Computed values

Ga$_{2}$O$_{3}$ in the amorphous state, O atom (neighbours Ga at 1.82 Å (which has 5 O), Ga at 1.82 Å (4 O), Ga at 1.93 Å (5 O)), defect-free quenched configuration #7, spectral broadening 1 eV, measured ZnO peak used as the energy calibration standard
functional: r2SCAN with a full core hole
remark: such values missed their lab check; a learned potential made the glass
O K-edge onset energy (σ = 0.25 Mb): 533.19 eV
centroid energy of the O K-edge absorption spectrum between 528 and 548 eV: 539.21 eV
photon energy of the 1st of 3 absorption maxima at the oxygen K edge: 534.6 eV
position of the 2nd of 3 oxygen K-edge absorption peaks: 538.2 eV
oxygen K-edge NEXAFS peak position (3rd peak out of 3): 543.8 eV

a-Ga-Zn-O (cation ratio Ga:Zn = 1:1), O atom (neighbours Ga at 1.91 Å (which has 5 O), Zn at 2.01 Å (5 O), Zn at 2.06 Å (4 O), Zn at 2.07 Å (4 O); 2.72 Å from the defect) at an O vacancy (charge 0; the missing O was bonded to 2 Ga and 1 Zn; nearest metals Ga at 1.5 Å, Ga at 1.6 Å, Zn at 2.3 Å, Zn at 3.3 Å and Ga at 3.6 Å), broadened by 1 eV, energy scale aligned to the experimental peak of ZnO
functional: LAK with a full core hole on r2SCAN geometries
remark: such values missed their lab check; a learned potential made the glass
O K-edge onset energy (σ = 0.25 Mb): 531.75 eV
centroid energy of the O K-edge absorption spectrum between 528 and 548 eV: 538.83 eV
photon energy of the 1st of 2 absorption maxima at the oxygen K edge: 534.5 eV
position of the 2nd of 2 oxygen K-edge absorption peaks: 540.3 eV

amorphous oxide with a metal composition of In:Ga:Zn = 3:1:2, O atom (neighbours Zn at 1.92 Å (which has 4 O), Ga at 1.92 Å (5 O), In at 2.05 Å (6 O)), defect-free quenched configuration #5, spectral broadening 1 eV, measured ZnO peak used as the energy calibration standard
functional: r2SCAN with half a core hole
remark: such values missed their lab check; a learned potential made the glass
O K-edge onset energy (σ = 0.25 Mb): 531.54 eV
centroid energy of the O K-edge absorption spectrum between 528 and 548 eV: 538.81 eV
photon energy of the 1st of 4 absorption maxima at the oxygen K edge: 534.3 eV
position of the 2nd of 4 oxygen K-edge absorption peaks: 538.5 eV
oxygen K-edge NEXAFS peak position (3rd peak out of 4): 540.7 eV
energy position of peak 4 of 4 in the O K-edge X-ray absorption near-edge structure: 545.1 eV

amorphous oxide with a metal composition of In:Ga:Zn = 2:1:2, O atom (neighbours Zn at 1.97 Å (which has 4 O), In at 2.05 Å (4 O), In at 2.17 Å (6 O), Zn at 2.44 Å (5 O); 2.22 Å from the defect) at an O vacancy (charge +2; the missing O was bonded to 2 In, 1 Ga and 1 Zn; nearest metals Zn at 2.0 Å, Ga at 2.5 Å, In at 2.6 Å, In at 2.7 Å and Ga at 2.8 Å), broadened by 1 eV, energy scale aligned to the experimental peak of ZnO
functional: r2SCAN with half a core hole
remark: such values missed their lab check; a learned potential made the glass
O K-edge onset energy (σ = 0.25 Mb): 530.94 eV
centroid energy of the O K-edge absorption spectrum between 528 and 548 eV: 538.18 eV
O K-edge NEXAFS peak energy (sole peak): 535.2 eV

InGaZnO$_{4}$ in a low-density amorphous state at 5.24 g/cm³, O atom (of a hydroxyl; neighbours In at 2.17 Å (which has 6 O), In at 2.17 Å (6 O); H at 0.973 Å; 0.97 Å from the defect) at interstitial H (charge +1; as a hydroxyl; nearest metals In at 2.4 Å, In at 2.6 Å, Ga at 2.9 Å, Ga at 3.0 Å and Zn at 3.2 Å), broadened by 1 eV, energy scale aligned to the experimental peak of ZnO
functional: LAK with a full core hole on r2SCAN geometries
remark: such values missed their lab check; a learned potential made the glass
O K-edge onset energy (σ = 0.25 Mb): 533.38 eV
centroid energy of the O K-edge absorption spectrum between 528 and 548 eV: 538.98 eV
photon energy of the 1st of 2 absorption maxima at the oxygen K edge: 535.4 eV
position of the 2nd of 2 oxygen K-edge absorption peaks: 540.3 eV

amorphous Ga-Zn oxide (Ga:Zn = 5:1), O atom (of a hydroxyl; neighbours Ga at 1.87 Å (which has 5 O), Ga at 1.94 Å (5 O); H at 0.994 Å; 0.99 Å from the defect) at interstitial H (charge +1; as a hydroxyl; nearest metals Ga at 2.4 Å, Ga at 2.4 Å, Ga at 2.6 Å, Zn at 2.7 Å and Zn at 3.1 Å), 1 eV broadening, energy scale calibrated to ZnO's measured peak
functional: LAK with a full core hole on r2SCAN geometries
remark: such values missed their lab check; a learned potential made the glass
O K-edge onset energy (σ = 0.25 Mb): 534.32 eV
centroid energy of the O K-edge absorption spectrum between 528 and 548 eV: 540.12 eV
photon energy of the 1st of 2 absorption maxima at the oxygen K edge: 536.2 eV
position of the 2nd of 2 oxygen K-edge absorption peaks: 539.9 eV

a-In-Ga-O (cation ratio In:Ga = 2:1), O atom (neighbours Ga at 2.01 Å (which has 6 O), In at 2.07 Å (6 O), In at 2.11 Å (6 O)), defect-free quenched configuration #3, spectral broadening 1 eV, measured ZnO peak used as the energy calibration standard
functional: r2SCAN with half a core hole
remark: such values missed their lab check; a learned potential made the glass
O K-edge onset energy (σ = 0.25 Mb): 531.08 eV
centroid energy of the O K-edge absorption spectrum between 528 and 548 eV: 538.63 eV
photon energy of the 1st of 2 absorption maxima at the oxygen K edge: 533.2 eV
position of the 2nd of 2 oxygen K-edge absorption peaks: 539.6 eV

a-In-Zn-O (cation ratio In:Zn = 5:1), O atom (neighbours Zn at 2.11 Å (which has 5 O), In at 2.14 Å (6 O), In at 2.16 Å (5 O), In at 2.23 Å (6 O)), defect-free quenched configuration #6, spectral broadening 1 eV, measured ZnO peak used as the energy calibration standard
functional: r2SCAN with a full core hole
remark: such values missed their lab check; a learned potential made the glass
O K-edge onset energy (σ = 0.25 Mb): 531.51 eV
centroid energy of the O K-edge absorption spectrum between 528 and 548 eV: 538.18 eV
photon energy of the 1st of 3 absorption maxima at the oxygen K edge: 533.5 eV
position of the 2nd of 3 oxygen K-edge absorption peaks: 537.9 eV
oxygen K-edge NEXAFS peak position (3rd peak out of 3): 543.4 eV

a-Ga-Zn-O (cation ratio Ga:Zn = 1:5), O atom (neighbours Zn at 1.91 Å (which has 4 O), Zn at 1.95 Å (4 O), Zn at 1.99 Å (4 O), Zn at 2.05 Å (4 O)), defect-free quenched configuration #7, spectral broadening 1 eV, measured ZnO peak used as the energy calibration standard
functional: r2SCAN with half a core hole
remark: such values missed their lab check; a learned potential made the glass
O K-edge onset energy (σ = 0.25 Mb): 532.16 eV
centroid energy of the O K-edge absorption spectrum between 528 and 548 eV: 538.86 eV
photon energy of the 1st of 2 absorption maxima at the oxygen K edge: 536.4 eV
position of the 2nd of 2 oxygen K-edge absorption peaks: 545.4 eV

amorphous oxide with a metal composition of In:Ga:Zn = 1:1:4, O atom (neighbours Ga at 1.87 Å (which has 4 O), Zn at 1.94 Å (4 O), In at 2.13 Å (5 O); 2.86 Å from the defect) at an O vacancy (charge +2; the missing O was bonded to 1 In and 2 Zn; nearest metals Zn at 1.9 Å, Zn at 2.2 Å, Zn at 2.6 Å, In at 3.0 Å and In at 3.4 Å), broadened by 1 eV, energy scale aligned to the experimental peak of ZnO
functional: r2SCAN with half a core hole
remark: such values missed their lab check; a learned potential made the glass
O K-edge onset energy (σ = 0.25 Mb): 531.30 eV
centroid energy of the O K-edge absorption spectrum between 528 and 548 eV: 538.67 eV
photon energy of the 1st of 3 absorption maxima at the oxygen K edge: 534.9 eV
position of the 2nd of 3 oxygen K-edge absorption peaks: 536.7 eV
oxygen K-edge NEXAFS peak position (3rd peak out of 3): 544.5 eV

amorphous In-Ga-Zn oxide (In:Ga:Zn = 3:2:1), O atom (neighbours Ga at 1.90 Å (which has 4 O), Ga at 1.99 Å (4 O), In at 2.26 Å (6 O), In at 2.41 Å (6 O)), defect-free, quenched sample 3, 1 eV broadening, energy scale calibrated to ZnO's measured peak
functional: r2SCAN with half a core hole
remark: such values missed their lab check; a learned potential made the glass
O K-edge onset energy (σ = 0.25 Mb): 532.40 eV
centroid energy of the O K-edge absorption spectrum between 528 and 548 eV: 538.37 eV
photon energy of the 1st of 2 absorption maxima at the oxygen K edge: 534.4 eV
position of the 2nd of 2 oxygen K-edge absorption peaks: 537.0 eV

amorphous In-Ga-Zn oxide (In:Ga:Zn = 2:3:1), O atom (neighbours Ga at 1.85 Å (which has 4 O), In at 2.09 Å (5 O), In at 2.14 Å (4 O); 2.57 Å from the defect) at an O vacancy (charge +2; the missing O was bonded to 3 In; nearest metals In at 2.2 Å, In at 2.4 Å, In at 2.7 Å, Ga at 2.8 Å and Zn at 3.3 Å), 1 eV broadening, energy scale calibrated to ZnO's measured peak
functional: r2SCAN with half a core hole
remark: such values missed their lab check; a learned potential made the glass
O K-edge onset energy (σ = 0.25 Mb): 531.80 eV
centroid energy of the O K-edge absorption spectrum between 528 and 548 eV: 538.56 eV
photon energy of the 1st of 3 absorption maxima at the oxygen K edge: 534.8 eV
position of the 2nd of 3 oxygen K-edge absorption peaks: 537.3 eV
oxygen K-edge NEXAFS peak position (3rd peak out of 3): 540.3 eV